Simulation summary

orthorhombic ordered In0.5Ga0.25Al0.25Sb0.5As0.5 (Pmm2, #25) by DFT (LDA) => shear modulus (Hill average) 28.06 GPa, Young's modulus (Hill average) 72.30 GPa, highest zone-centre vibration of the computed cell 321.4 cm⁻¹, energy of mixing from In2GaAlSb4 and In2GaAlAs4 in the Pmm2 structure 26.37 meV/atom, Poisson's ratio (Hill average) 0.288, Vickers hardness (empirical estimate) 4.238 GPa
cinnabar-type mercury telluride, Zn_Hg defect, on 1 of 12 sublattice sites by PBE+D4 (remark: doubtful: it includes the strain energy of another functional's geometry) => substitution energy -0.37 eV
cubic strontium chloride, (110) slab, t_film = 12.2 Å by SCAN => electron affinity 1.18 eV
monoclinic HfZr4CN4 (Cm, #8), C_i^0 defect, cell size N_atoms = 30 by DFT (PBE) => largest shift of a host atom 1.358 Å